First-principles data

ordered Sr2.5Ca2.5Bi3 (Amm2) by r²SCAN+rVV10 => distance between the nearest calcium and bismuth atoms 3.19 Å, distance between the nearest strontium and bismuth atoms 3.26 Å